Simulation summary

Nd(SH)<sub>2</sub>Cl [P2<sub>1</sub>/m, no. 11] was studied in r²SCAN, where its average electron effective mass equals 0.72 m₀. Sr<sub>2</sub>HfS<sub>4</sub> [Pbam, no. 55] was studied in r2SCAN+rVV10, where its average electron effective mass equals 0.62 m₀. Within r²SCAN, La<sub>3</sub>SmN<sub>4</sub> [P2/c, no. 13] is found to have an average electron effective mass of 0.31 m₀. Within r2SCAN+rVV10, TlAg<sub>2</sub>CdCl<sub>8</sub> [P2/m, no. 10] is found to have an average electron effective mass of 4.70 m₀. Rb<sub>2</sub>YScSe<sub>4</sub> [P2/m, no. 10] was studied in r2SCAN+rVV10, where its average electron effective mass equals 0.73 m₀. Sr<sub>2</sub>AgCuS<sub>2</sub>F<sub>2</sub> [P-4m2, no. 115] was studied in r²SCAN, where its average electron effective mass equals 0.40 m₀. Cs<sub>2</sub>PuO<sub>2</sub>(OH)<sub>2</sub> [P-1, no. 2] was studied in r²SCAN, where its average electron effective mass equals 9.00 m₀. Ca2MgIrO6 [C2/m] was studied in r²SCAN, where its average electron effective mass equals 1.20 m₀. Sn<sub>3</sub>PS<sub>4</sub>F<sub>3</sub> [R3, no. 146] was studied in r²SCAN, where its average electron effective mass equals 1.30 m₀. Within r²SCAN, BaWO<sub>4</sub> [P2<sub>1</sub>/m, no. 11] is found to have an average electron effective mass of 1.10 m₀. CaYCuSe<sub>2</sub>S [Cmcm, no. 63] was studied in r²SCAN, where its average electron effective mass equals 0.66 m₀. NaLi<sub>2</sub>InCl<sub>6</sub> [R3, no. 146] was studied in r²SCAN, where its average electron effective mass equals 0.98 m₀. Within r2SCAN+rVV10, C<sub>10</sub>H<sub>10</sub>F<sub>2</sub>N<sub>6</sub>O<sub>6</sub> [P2<sub>1</sub>/c, no. 14] is found to have an average electron effective mass of 7.30 m₀. TlAlPo<sub>2</sub> [I4/mcm, no. 140] was studied in r2SCAN+rVV10, where its average electron effective mass equals 0.33 m₀. Within r2SCAN+U, NiCrV4O12 [P1] is found to have an average electron effective mass of 8.30 m₀. YbAlAsO [Pmc2<sub>1</sub>, no. 26] was studied in r²SCAN, where its average electron effective mass equals 0.33 m₀. Within r2SCAN+U, CsGdNiO<sub>3</sub> [Cmcm, no. 63] is found to have an average electron effective mass of 6.30 m₀. Ca<sub>3</sub>SnBr<sub>8</sub> [R-3m, no. 166] was studied in r2SCAN+rVV10, where its average electron effective mass equals 0.85 m₀. Within r²SCAN, MgV<sub>2</sub>O<sub>6</sub> [P2<sub>1</sub>, no. 4] is found to have an average electron effective mass of 1.90 m₀. CsSrH<sub>2</sub>F [P4/mmm, no. 123] was studied in r²SCAN, where its average electron effective mass equals 0.47 m₀. Within r2SCAN+rVV10, RbPuCl<sub>5</sub> [C2/c, no. 15] is found to have an average electron effective mass of 23.00 m₀. Within r2SCAN+rVV10, Rb<sub>3</sub>K<sub>2</sub>NaBr<sub>6</sub> [C2/m, no. 12] is found to have an average electron effective mass of 0.38 m₀. Within r2SCAN+rVV10, BaLaAlS<sub>4</sub> [P2<sub>1</sub>/m, no. 11] is found to have an average electron effective mass of 0.72 m₀. Within r2SCAN+rVV10, C<sub>10</sub>H<sub>11</sub>N<sub>3</sub>O<sub>2</sub> [P-1, no. 2] is found to have an average electron effective mass of 12.00 m₀. FrHg3F7 [C2/m] was studied in r²SCAN, where its average electron effective mass equals 0.43 m₀. Li<sub>4</sub>MnO<sub>4</sub> [P-1, no. 2] was studied in r2SCAN+U, where its average electron effective mass equals 1.60 m₀. C8H10O5 [P21] was studied in r2SCAN+rVV10, where its average electron effective mass equals 10.00 m₀. Within r2SCAN+U, Sr<sub>2</sub>NiZrO<sub>6</sub> [Fm-3m, no. 225] is found to have an average electron effective mass of 0.47 m₀. Cs<sub>3</sub>NpSe<sub>4</sub> [Cmmm, no. 65] was studied in r2SCAN+rVV10, where its average electron effective mass equals 5.10 m₀. Within r2SCAN+rVV10, K<sub>2</sub>AgRhBr<sub>6</sub> [P-3m1, no. 164] is found to have an average electron effective mass of 1.00 m₀. Cs<sub>4</sub>ScPu<sub>3</sub>S<sub>8</sub> [R-3m, no. 166] was studied in r2SCAN+rVV10, where its average electron effective mass equals 9.40 m₀. Ag<sub>2</sub>ZrTe<sub>3</sub> [C2/m, no. 12] was studied in r2SCAN+rVV10, where its average electron effective mass equals 1.00 m₀.